Computed values

| compound | symmetry | method | formation energy [eV/atom] |
|---|---|---|---|
| CdP2 | Pna21 | DFT (r2SCAN) | -0.20 |
| AgCo3O6 | Cmcm, no. 63 | DFT (r2SCAN) | -1.01 |